Computed values

Rb3Pb2US6 in C2/m by r²SCAN+rVV10 shifted to the HSE06 gap → static index of refraction (electronic only) 2.39, ε_∞ 5.70, RI at 589 nm 2.57, long-wavelength Δn 0.225, double refraction for 589 nm light 0.318, lowest photon energy with direct absorption coefficient α_dir ≥ 1 μm⁻¹ 2.68 eV
RbKNaBi in P63mc, hexagonal by r²SCAN+rVV10 shifted to the HSE06 gap → static index of refraction (electronic only) 2.84, ε_∞ 8.05, RI at 589 nm 3.44, long-wavelength Δn 0.182, double refraction for 589 nm light 0.166, lowest photon energy with direct absorption coefficient α_dir ≥ 1 μm⁻¹ 0.61 eV
α-zinc chloride by r²SCAN+rVV10 shifted to the HSE06 gap → static index of refraction (electronic only) 1.76, ε_∞ 3.08, RI at 589 nm 1.78, long-wavelength Δn 0.001, double refraction for 589 nm light 0.001, Abbe number V_d 43 [measured: refractive index = 1.713 (α, at 589 nm, higher of two principal indices)]
BaGeTeO6 in P-31c, trigonal by r²SCAN shifted to the HSE06 gap → static index of refraction (electronic only) 1.79, ε_∞ 3.20, RI at 589 nm 1.81, long-wavelength Δn 0.023, double refraction for 589 nm light 0.025, Abbe number V_d 49
Cs2Na2CeO4 in C2/m, monoclinic by r²SCAN shifted to the HSE06 gap → static index of refraction (electronic only) 1.86, ε_∞ 3.45, RI at 589 nm 1.90, long-wavelength Δn 0.073, double refraction for 589 nm light 0.081, Abbe number V_d 26
Na6ZrO5 in I4mm, tetragonal by r²SCAN shifted to the HSE06 gap → static index of refraction (electronic only) 1.70, ε_∞ 2.90, RI at 589 nm 1.73, long-wavelength Δn 0.008, double refraction for 589 nm light 0.011, Abbe number V_d 32
CsU(AsO4)2 in P-3m1 by r²SCAN+U shifted to the HSE06 gap → static index of refraction (electronic only) 1.69, ε_∞ 2.85, RI at 589 nm 1.72, long-wavelength Δn 0.049, double refraction for 589 nm light 0.053, Abbe number V_d 31
Pd(BF4)F in C2/c, monoclinic by r²SCAN+rVV10 shifted to the HSE06 gap → static index of refraction (electronic only) 1.61, ε_∞ 2.60, RI at 589 nm 1.65, long-wavelength Δn 0.322, double refraction for 589 nm light 0.396, Abbe number V_d 16
C7H5ClN2O2 in P-1, triclinic by r²SCAN+rVV10 shifted to the HSE06 gap → static index of refraction (electronic only) 1.82, ε_∞ 3.32, RI at 589 nm 1.91, long-wavelength Δn 0.570, double refraction for 589 nm light 0.699, Abbe number V_d 11
Pd2As2O7 in C2/c, monoclinic by r²SCAN shifted to the HSE06 gap → static index of refraction (electronic only) 2.08, ε_∞ 4.31, RI at 589 nm 2.19, long-wavelength Δn 0.176, double refraction for 589 nm light 0.232, Abbe number V_d 9.6
LaSi3N5 in P212121, orthorhombic by r²SCAN shifted to the HSE06 gap → static index of refraction (electronic only) 2.14, ε_∞ 4.59, RI at 589 nm 2.19, long-wavelength Δn 0.009, double refraction for 589 nm light 0.007, Abbe number V_d 33
Cs3AcV2S8 in P-3m1, trigonal by r²SCAN+rVV10 shifted to the HSE06 gap → static index of refraction (electronic only) 2.30, ε_∞ 5.28, RI at 589 nm 2.66, long-wavelength Δn 0.046, double refraction for 589 nm light 0.027, lowest photon energy with direct absorption coefficient α_dir ≥ 1 μm⁻¹ 2.34 eV
MgCd3Br8 in R-3m, rhombohedral by r²SCAN+rVV10 shifted to the HSE06 gap → static index of refraction (electronic only) 1.95, ε_∞ 3.81, RI at 589 nm 2.00, long-wavelength Δn 0.035, double refraction for 589 nm light 0.038, Abbe number V_d 28
Li2ThSnCl8 in P-1, triclinic by r²SCAN+rVV10 shifted to the HSE06 gap → static index of refraction (electronic only) 1.84, ε_∞ 3.39, RI at 589 nm 1.89, long-wavelength Δn 0.101, double refraction for 589 nm light 0.117, Abbe number V_d 24
strontium gallium tantalate (Sr2GaTaO6) in C2/m, monoclinic by r²SCAN shifted to the HSE06 gap → static index of refraction (electronic only) 1.99, ε_∞ 3.96, RI at 589 nm 2.03, long-wavelength Δn 0.007, double refraction for 589 nm light 0.008, Abbe number V_d 41
Cs2V4O9 in P42/m, tetragonal by r²SCAN+U shifted to the HSE06 gap → static index of refraction (electronic only) 1.87, ε_∞ 3.50, RI at 589 nm 1.91, long-wavelength Δn 0.139, double refraction for 589 nm light 0.142, Abbe number V_d 29